Task: estimate the HISS result for interstitial H in amorphous InGaZnO4 (cooled at 270 K/ps) (mean over samples) (remark: a learned potential made the glass; not checked against measurements).
Answer: energy below the CB edge at which the formation energies of the most stable +1 site and the most stable -1 site cross (hydride only for charge -1) -0.51 eV